r2SCAN+SOC predicts that Rb2InBiBr4Cl2 in P1, #1 (remark: doubtful: it includes the strain energy of another functional's geometry) has an energy relative to the composition-weighted average of Rb2InBiCl6 and Rb2InBiBr6 in their R3 forms of 0.357 meV per atom.